Computed values

PBEsol on HSE06 geometries run on diamond cubic Si in Fd-3m, Bi on Si's site next to a vacancy of Si, charge 0, spin 1/2, about Cs symmetry, nucleus: Si with 4 Si at 2.36 Å, 6.66 Å from the atom with the most spin (remark: the ground state is unsure; may be spin-contaminated; rough, as it's sensitive to the k-mesh; the isotropic part lacks core polarization) finished: isotropic ²⁹Si hyperfine coupling a = 5.82 MHz, axial ²⁹Si hyperfine coupling b (A∥ = a + 2b) = 1.34 MHz
r2SCAN meta-GGA run on copper in Fm-3m, no. 225, ordered alloy with antimony at a site fraction x = 1/16 on the copper sublattice, neutral Cu15Sb cell of symmetry Im-3m, in tension along [110], other stresses relaxed finished: distance between the Cu-Cu neighbours that the load stretches most (at 0% tensile strain) = 2.507 Å, distance between the Cu-Cu neighbours that the load stretches most (at 1% tensile strain) = 2.539 Å, distance between the Cu-Cu neighbours that the load stretches most (at 2.5% tensile strain) = 2.587 Å, distance between the Cu-Cu neighbours that the load stretches most (at 5% tensile strain) = 2.673 Å, distance between the Cu-Cu neighbours that the load stretches most (at 6.2% tensile strain) = 2.718 Å, distance between the Cu-Cu neighbours that the load stretches most (at 7.5% tensile strain) = 2.765 Å
r2SCAN ΔSCF on r2SCAN+rVV10 geometries run on (101) surface of α-cristobalite SiO2 with a single-silanol density of 4.9 nm⁻², C atom (in a molecule with no bond to the surface; bonded to H and 2 C; one of 5 alike) of intact adsorbed aniline, coverage 0.61 per nm² (remark: not checked against measurements) finished: core-level C 1s binding-energy shift (relative to C bonded to H and 2 C in gaseous aniline, a mean over 5 such atoms) = 0.31 eV, initial-state part of the C 1s shift (relative to C bonded to H and 2 C in gaseous aniline, a mean over 5 such atoms) = 0.92 eV, final-state (screening) part of the C 1s shift (relative to C bonded to H and 2 C in gaseous aniline, a mean over 5 such atoms) = -0.61 eV
HSE06 on r2SCAN geometries run on amorphous In-Ga oxide (In:Ga = 1:1), Ga atom (with a share of the trapped electrons; neighbours O at 1.83, 1.85 and 1.85 Å; nearest metal In at 2.79 Å; 1.63 Å from the defect) at an O vacancy with one H 4.3 Å away (charge -1; as H on metal; the missing O was bonded to 1 In and 2 Ga; the metals nearest to the vacant site are Ga at 1.6 Å, Ga at 1.7 Å, In at 1.8 Å, Ga at 2.7 Å and Ga at 4.2 Å) (remark: such values missed their lab check; a learned potential made the glass; metals trap two of the electrons, and in HSE06 such forms are almost never as stable as charge +1; the sign means little, as η is near 1) finished: quadrupole coupling C_Q of ⁷¹Ga = 12.7 MHz, field-gradient asymmetry η = 0.88
HSE06 hybrid DFT run on N_O+F near the a-SiO2/a-InGaZnO4 interface (model 2), 1.5 Å into the amorphous InGaZnO4 from interface 1 (remark: one site in one model; the defect moves or rebonds away from this site; its depth differs with its charge) finished: largest Hirshfeld spin of one atom, on N (charge state +3) = 0.56 μB
r2SCAN-D4//ωB97X-D3(BJ) run on gas-phase formation of SiCl2(CH2CH3)2 and ZnH(C2H5) from SiHCl2CH2CH3 and Zn(C2H5)2 via ligand exchange (remark: not checked against measurements) finished: reaction enthalpy at 298 K = -41.5 kJ/mol
RPBE on r2SCAN geometries run on Zr in P63/mmc, dissolved Sn (remark: the same calculation in r2SCAN missed its lab check on differences between solutes) finished: equilibrium activation energy of diffusion by vacancies, from its most stable site = 2.79 eV
RPBE run on germanium in Fd-3m, no. 227, ordered alloy with carbon at a site fraction x = 1/16 on the germanium sublattice, neutral Ge15C cell of symmetry F-43m, in tension along [111], other stresses relaxed finished: true tensile stress (at 22.5% tensile strain) = 7.66 GPa
RPBE//r2SCAN+rVV10 run on fluorine-terminated rutile SnO2(110) at 9.3 F nm⁻², reaction Sn* + 4 F* + 3 CH3OH(g) → Sn vacancy + SnF(OCH3)3(g) + 3 HF(g) at a top Sn atom (originally bonded to 5 O and 1 F), 1.29 nm² cell (remark: r2SCAN+rVV10 missed its lab check on which materials etch; sensitive to the slab's thickness; the last uptake includes an O atom's return to its site) finished: overall reaction energy per atom removed = 3.65 eV
r2SCAN+rVV10 on rescaled rev-vdW-DF2 geometries run on inward migration of O at the Si-terminated t-WSi2(112) surface, 1.2 O atoms/nm², from its most stable site up to 2.15 Å deep to that 2.15 to 4.3 Å deep (remark: not checked against measurements; a host atom moved far off its site; not the effective barrier, as the route passes a lower minimum that would trap the atom) finished: energy of the saddle point relative to the starting site (without zero-point energy) = 1.22 eV
r2SCAN+rVV10 with HSE06 band edges run on cadmium(II) telluride, S_Te center, in the growth that favours it most, with chemical potentials relative to the elements of -1.57 eV for S and -1.03 eV for Te (remark: not checked against measurements) finished: formation energy with Fermi level at valence band top (charge 0) = 0.23 eV, formation energy with Fermi level in mid gap = 0.23 eV
HISS run on oxygen vacancy near the a-La2O3/a-SiO2 interface, 0.5 Å into the amorphous La2O3 from interface 1, at a site bonded to 2 La + 1 Si, Fermi level at the VBM of amorphous La2O3, against O2 molecules (remark: one site in one model; a nearby site is lower; a lower state of another sort isn't counted; not converged with the cell's size; a lower structure may be missing; not checked against measurements) finished: formation energy (charge +2) = 1.59 eV